First-principles data

r2SCAN run on Mg2MnSe4Sr (Cmcm) finished: magnitude of CQ(Mg) = 2.91 MHz, highest-frequency Mg NQR line = 0.858 MHz, zz component of the Mn electric-field-gradient tensor in its principal axis system = -0.63 ×10²¹ V/m², ηQ(Mn) = 0.13, magnitude of CQ(Mn) = 5.01 MHz, highest-frequency Mn NQR line = 1.50 MHz
r2SCAN run on CuRuScZr (F-43m) finished: Sc–Cu nearest-neighbor distance = 2.81 Å, Sc–Ru nearest-neighbor distance = 2.81 Å, Zr–Ru nearest-neighbor distance = 2.81 Å
r2SCAN run on PRhY (I4_1md) finished: interband contribution to ε2 at 3 eV = 7.2, interband contribution to ε2 at 5 eV = 7.8
r2SCAN run on LaPtAuSn2 (P4/nmm) finished: reflectivity (450 nm) = 46 %, reflectivity (550 nm) = 50 %, reflectivity (633 nm) = 49 %, reflectivity (650 nm) = 49 %
r2SCAN run on Cu2GaMnS4 (I-42m) finished: elastic constant C11 = 97.6 GPa, elastic constant C12 = 72.9 GPa, elastic constant C13 = 65.7 GPa, elastic constant C33 = 96.8 GPa, elastic constant C44 = 34.0 GPa, elastic constant C66 = 35.9 GPa
r2SCAN run on CsScH2As2O8 (P21/c) finished: effective mass of electrons = 0.57 m₀
r2SCAN run on Bi2MoSc6 (P-62m) finished: calculated band gap with SOC = 0.00 eV
r²SCAN+U run on NaCr(CO3)(SO4) (P21) finished: average Na Bader charge = 0.91 e, average Cr Bader charge = 1.95 e, average C Bader charge = 2.33 e, average S Bader charge = 4.14 e, average O Bader charge = -1.33 e